r2SCAN gives the (110) facet of MnGa₄ intermetallic [No. 229] an E_surf of 1.31 J/m^2. r2SCAN gives the (100) facet of Cs₃HSe₂O₈ [No. 12] an E_surf of 0.17 J/m^2. r2SCAN predicts that the (10-10) surface of hexagonal FeGe [P6/mmm] has an E_surf of 1.28 J/m^2. r2SCAN predicts that the (201) facet of L10 NiPt [No. 123] has an E_surf of 2.01 J/m^2. r2SCAN gives the (022̄1) facet of cobalt vanadium fluoride (CoV₂F₉) [No. 164] an E_surf of 0.42 J/m^2. r2SCAN gives the (111) surface of In4GeS4 [Pa-3] (remark: may be polar) an E_surf of 0.65 J/m^2. r2SCAN predicts that the (112) facet of rubidium indium telluride (RbInTe) [No. 62] has an E_surf of 0.19 J/m^2. r2SCAN gives the (101) facet of trirutile ZnSb₂O₆ an E_surf of 1.43 J/m^2. r2SCAN+rVV10 gives the (101̄4) facet of lithium tin sulfide (LiSnS₂) [No. 166] an E_surf of 0.31 J/m^2. r2SCAN predicts that the (310) facet of mercury beryllium telluride (Hg₂BeTe₃) [No. 36] has an E_surf of 0.18 J/m^2. r2SCAN predicts that the (101̄7) facet of sodium scandium selenide (NaScSe₂) [No. 166] has an E_surf of 0.47 J/m^2. PBEsol gives the (311) surface of PaN [Fm-3m] an E_surf of 2.31 J/m^2. r2SCAN+rVV10 predicts that the (202̄1) facet of AsF₅ [No. 194] has an E_surf of 0.11 J/m^2. r2SCAN gives the (101̄1) facet of kagome Fe₃Sn₂ [No. 166] an E_surf of 1.06 J/m^2. r2SCAN gives the (0001) surface of BiCrTeO6 [P-31c] (remark: may be polar) an E_surf of 1.49 J/m^2. r2SCAN gives the (011̄5) facet of titanium niobium carbide (TiNb₂C₂) [No. 166] an E_surf of 2.25 J/m^2. r2SCAN gives the (10-17) surface of Fe6Co [R-3m] an E_surf of 2.58 J/m^2. r2SCAN+rVV10 predicts that the (001) surface of CeZrF7 [P21] has an E_surf of 0.35 J/m^2. r2SCAN gives the (101̄1) facet of PbAs₂O₆ [No. 162] an E_surf of 0.57 J/m^2. r2SCAN predicts that the (221) surface of Mn3Pt5 [Cmmm] has an E_surf of 1.78 J/m^2. r2SCAN gives the (101̄2) facet of alpha-Si₃N₄ [No. 159] an E_surf of 2.94 J/m^2. Measurements on Si3N4 (phase not stated) find a mean surface energy of 1.8 J/m² (clean powder surface). r2SCAN predicts that the (110) surface of tetragonal SrSnO3 [I4/mcm] has an E_surf of 1.31 J/m^2. r2SCAN predicts that the (100) surface of LiFe3Ni12 [Im-3m] has an E_surf of 2.49 J/m^2. r2SCAN gives the (131) surface of Mn2Rh [Cmcm] an E_surf of 1.87 J/m^2.